Calculated properties

Crystal	Symmetry	System	Theory	Remark	Result
single gas-phase pair of neutral Mo and La atoms	-	lowest electronic state found, relative to the separate atoms	scalar-relativistic MP2	not checked against measurements; far from CCSD(T), as second order isn't enough	E_int at R = 1.6 Å 11.59 eV; E_int at R = 1.8 Å 0.436 eV; E_int at R = 2 Å -3.299 eV
amorphous In-Ga-Zn oxide (In:Ga:Zn = 5:1:6)	-	Zn atom (bonded to 4 O at 1.95 to 2.04 Å) (the higher in coupling of 2 such), defect-free, quenched sample 4	r2SCAN with semicore states	such values missed their lab check; a learned potential made the glass	⁶⁷Zn C_Q 19.2 MHz
Cl on O's site in amorphous In-Ga oxide (In:Ga = 2:1)	-	at an O site originally bonded to Ga at 1.85 Å, Ga at 1.87 Å, In at 2.30 Å	r2SCAN meta-GGA	a learned potential made the glass; not checked against measurements; one site in one model; may include the glass's own relaxation; in a larger cell the conduction band may take its electrons; includes a lasting rearrangement of the glass	(-1/+1) thermodynamic transition level below the conduction band edge -0.92 eV
gas-phase dissociative ionization e⁻ + La(iPrCp)3 → La(iPrCp)2 + iPrCp⁺ (rearranged) + 2 e⁻	-	-	PBE0-D3(BJ)//ωB97X-D3(BJ)	not checked against measurements	Eth (thermochemical, 0 K) 11.12 eV
hydroxylated monoclinic ZrO2(-111), with 4.5 bridging OH per nm²	-	O atom (in C9H17N2O3Zr; bonded to O and C; one of 2 alike) of the adsorbed product of the step O-Zr(C5H5)(NMe2)2* + O3 → O-Zr(NMe2)2(C5H5O3)* (earlier: ZrCp(NMe2)3 binds at O-H and loses NMe2 as HNMe2), coverage 0.75 per nm²	r2SCAN ΔSCF on r2SCAN+rVV10 geometries	not checked against measurements; the product may have lower forms; less sure, as electrons probably drifted into a level that the hole pulls down	O 1s core-electron binding energy shift (ΔCEBE) relative to O bound to O in an isolated O3 molecule -3.68 eV; final-state contribution ΔE_final to the O 1s BE shift from O bonded to a neighboring O in gaseous O3 -2.04 eV
gas-phase dissociation Al(CH2Ph)Cl2 → Al(CH2Ph)Cl + Cl	-	-	ωB97M-V//ωB97X-D3(BJ)	not checked against measurements	bond dissociation energy at 0 K 5.14 eV
β-silicon nitride	P63/m	complex formed by a Hf-on-Si substitution and a Si-on-N antisite defect, charge +3, Cs symmetry, local vibrational mode: the 3rd highest of 3 found about its light atoms, mostly of atoms other than the defect's Si, in a phonon gap	HSE06 at r2SCAN's lattice	its lab check passed, but had no case like this; further local modes may be missing; may lie within the host's longitudinal optical band	harmonic vibrational frequency 766 cm⁻¹
single gas-phase pair of neutral Ca and Lu atoms	-	lowest electronic state found, relative to the separate atoms	scalar-relativistic LDA	not checked against measurements	E_int at R = 2.2 Å 1.123 eV; E_int at R = 2.4 Å 0.293 eV; E_int at R = 2.6 Å -0.270 eV; E_int at R = 2.8 Å -0.554 eV
charge-compensated Ni-doped tetragonal ZrO2 (P42/nmc) with Ni on 9.38% of cation sites and vacancies on 4.69% of O sites	-	stress-free, one quasi-random Zr29Ni3O61 cell	r2SCAN+rVV10	-	calculated density 5.963 g/cc; effective infrared-active mode frequency 250 cm⁻¹
amorphous In-Ga-Zn oxide (In:Ga:Zn = 4:1:1)	-	O atom (bonded to 3 In and 1 Ga at 2.00 to 2.42 Å), defect-free, quenched sample 4	LAK on r2SCAN geometries	such values missed their lab check; a learned potential made the glass	¹⁷O quadrupole coupling C_Q (eQV_zz/h) -3.55 MHz
methylated amorphous SiO2 (a model of SiOCH), with 2.8 Si-CH3 and 1.4 OH per nm²	-	reaction [C2H3O2]* + Ru(chd)(CO)3 → [C2H3O2]Ru(chd)(CO)2* + CO (Ru(chd)(CO)3 = tricarbonyl(1,3-cyclohexadiene)ruthenium) at a full inhibitor layer of acetic acid (bound by AcOH + OH* → C2H3O2* + H2O; 0.7 per nm²), 1.45 nm² cell, gas at 10 Pa	transition-state theory on optB88-vdW//r2SCAN+rVV10	not checked against measurements; an unconfirmed saddle; one patch of a glass that a learned potential made; the slab may have a lower form; with estimated vibrations	log10 of the rate constant from the adsorbed state in s⁻¹ at 250 °C -3.6
MoO(NH)Cl2* → MoO(HCl)NCl* on the Mo/N-terminated β-Mo2N(001) surface	-	-	r2SCAN+rVV10//rev-vdW-DF2	this method puts whole depositions too far uphill; a bond is so stretched that an adsorbate may be little more than its pieces	surface reaction energy ΔE, each adsorbate in its own cell 2.23 eV
a Si dangling bond (backed by two O and one Si) near the interface of SiO2 on Si(001) (model 2)	-	0.9 Å into the amorphous SiO2 from interface 1, total charge 0, reaction: Si• + HF → Si-F + H	HSE06 + transition-state theory with a kT/h prefactor	one path at one site in one model; a route with other bond changes is lower; the released atom ends up bonded, not free; an end point may not be fully relaxed; more than one step, with one saddle converged; the path dips below its start; not checked against measurements	log10(kf/s⁻¹) with zero-point energy correction at 125 °C 2.6; log10(kf/s⁻¹) with zero-point energy correction at 400 °C 7.0
CHCHCCH(ads) → CHCCHC(ads) + H(ads) on the Cu(111) surface	-	-	harmonic transition-state theory on RPBE//rev-vdW-DF2	-	base-10 logarithm of the forward reaction rate constant in s⁻¹ at 200 °C -4.1; base-10 logarithm of the forward reaction rate constant in s⁻¹ at 300 °C -1.1; base-10 logarithm of the forward reaction rate constant in s⁻¹ at 400 °C 1.1; log10 of the reverse rate constant in s⁻¹ at 300 °C, per site at unit coverages 7.4
gaseous TaF5(NCMe)	-	name: (acetonitrile)pentafluorotantalum	ωB97M-V//ωB97X-D3(BJ)	-	energy of the rearranged cation relative to the cation at the neutral geometry -1.59 eV
anion dissociation (MoClBr⁻ → MoCl + Br⁻, gas phase)	-	-	ωB97M-V//ωB97X-D3(BJ)	not checked against measurements	ΔE_diss(0 K) 2.50 eV